Simulation summary

## KTlInTiCl6 (R3), +2% biaxial strain in the (11-20) plane
MACE-MPA-0 (machine-learned potential) results
cell volume per atom: 32 Å³ per atom